First-principles data

Q: What does HSE give for C_i near SiO$_2$ on polar-face 4H-SiC (model 3) (SiO$_2$/4H-SiC(0001) Si-face interface 1, 4.9 Å into the amorphous SiO$_2$, neighbours 1 O, 1 Si at q = +2 and 1 O, 2 Si at q = -1) (remark: one site in one model)?
A: The spin-only total magnetic moment of the supercell, charge state +1 is 1 μ_B, the closest-neighbor bond length of the C atom, to O, charge state +1 is 1.211 angstrom, the intrinsic atomic orbital charge, C atom, q = +1 is 0.12 e and the maximum Hirshfeld spin moment on a single atom (C), charge state +1 is 0.61 μ_B.

Q: What does HSE give for V_Si near the interface of SiO$_2$ on strain-relaxed Si$_{0.75}$Ge$_{0.25}$(001) (distance into Si$_{0.75}$Ge$_{0.25}$ from interface 1: 7.9 Å, first coordination shell of 1 Ge and 3 Si) (remark: one site in one model)?
A: The spin-only total magnetic moment of the supercell, charge state +1 is 1 μ_B, the closest Si···Ge approach across the vacancy at charge state +1 is 3.23 angstrom and the maximum Hirshfeld spin moment on a single atom (Si), charge state +1 is 0.46 μ_B.

Task: estimate the HSE result for Zn_Hf near the a-HfO$_2$/a-In$_3$GaZn$_2$O$_8$ interface (5.4 Å from interface 1 in a-HfO$_2$, coordinated by 6 O) (remark: one site in one model).
Answer: spin-only total magnetic moment of the supercell, charge state -2 0.00 μ_B, closest-neighbor bond length of the Zn atom, to O, charge state -2 1.897 angstrom and intrinsic atomic orbital charge, Zn atom, q = -2 1.52 e

Task: estimate the HSE result for an O vacancy with added N near the interface of amorphous HfO2 on amorphous SiO2 (1.5 Å into the amorphous SiO2 from interface 1) (remark: one site in one model).
Answer: spin-only total magnetic moment of the supercell, charge state -1 0.00 μ_B, closest-neighbor bond length of the N atom, to Si, charge state -1 1.688 angstrom and intrinsic atomic orbital charge, N atom, q = -1 -1.12 e

Q: What does HSE06-D3(BJ) on r2SCAN+rVV10 geometries give for one Cl atom on free-standing monolayer 1H-MoS$_2$ with O in place of one S of the upper face (arriving from the lower side, at its landing site)?
A: The total magnetic moment μ$_{tot}$ (spin contribution) is 1 μ_B and the calculated electronic bandgap at the Gamma point (periodic sheet, 81 atoms) is 1.41 eV.

Task: estimate the HSE result for an In vacancy near the pseudomorphic In$_{0.5}$Ga$_{0.5}$As/InP(001) interface (distance into InP from interface 1: 0.8 Å, first coordination shell of 2 As and 2 P) (remark: one site in one model; the defect moves or rebonds away from this site).
Answer: spin-only total magnetic moment of the supercell, charge state +1 0.00 μ_B and shortest P-P distance across the vacancy in charge state +1 2.25 angstrom

Task: estimate the HSE result for interstitial H near the interface of Al2O3 on In0.5Ga0.5As(110) (8.0 Å into the In0.5Ga0.5As from interface 2, the lower (110) face of In0.5Ga0.5As against Al2O3, bonded to 1 As at charge +1, bonded to 1 Ga at charge -1) (remark: one site in one model).
Answer: spin-only total magnetic moment of the supercell, charge state 0 1 μ_B, closest-neighbor bond length of the H atom, to Ga, charge state 0 1.712 angstrom, intrinsic atomic orbital charge, H atom, q = 0 -0.06 e and maximum Hirshfeld spin moment on a single atom (As), charge state 0 0.31 μ_B

Q: What does HSE give for a Si vacancy near the SiO$_2$/Si$_{0.5}$Ge$_{0.5}$(001) interface (Si$_{0.5}$Ge$_{0.5}$ strained to Si) (distance into Si$_{0.5}$Ge$_{0.5}$ from interface 1: 2.2 Å, first coordination shell of 2 Ge and 2 Si) (remark: one site in one model)?
A: The spin-only total magnetic moment of the supercell, charge state -1 is 1 μ_B, the closest Si···Ge approach across the vacancy at charge state -1 is 2.57 angstrom and the maximum Hirshfeld spin moment on a single atom (Si), charge state -1 is 0.25 μ_B.

Task: estimate the HSE result for Al on Ga's site with added H near the interface of amorphous SiO2 on β-Ga2O3(-201) (2.5 Å into the β-Ga2O3 from interface 1) (remark: one site in one model; its depth differs with its charge).
Answer: spin-only total magnetic moment of the supercell, charge state +2 1 μ_B and maximum Hirshfeld spin moment on a single atom (O), charge state +2 0.56 μ_B

Task: estimate the r²SCAN result for an extra Y atom in amorphous SiOₓ with x = 1.5 (in the 0 charge state, mean over the most stable site of each cell) (remark: the glass is a bond-switching model).
Answer: net spin magnetization 1 μ_B

Task: estimate the HSE result for near-interfacial V_O defect with one F atom added, a-ZrO$_2$ on a-Al$_2$O$_3$ (in the amorphous Al$_2$O$_3$, 0.1 Å away from interface 1) (remark: one site in one model).
Answer: spin-only total magnetic moment of the supercell, charge state +3 0.00 μ_B, closest-neighbor bond length of the F atom, to Zr, charge state +3 2.224 angstrom and intrinsic atomic orbital charge, F atom, q = +3 -0.53 e

Task: estimate the HSE result for Au on Si's site near the interface of pseudomorphic Si0.75Ge0.25 on Si(001) (2.0 Å on the Si side of interface 1, site bonded to 4 Si atoms) (remark: one site in one model).
Answer: spin-only total magnetic moment of the supercell, charge state +2 1 μ_B, closest-neighbor bond length of the Au atom, to Si, charge state +2 2.441 angstrom, intrinsic atomic orbital charge, Au atom, q = +2 0.59 e and maximum Hirshfeld spin moment on a single atom (Au), charge state +2 0.18 μ_B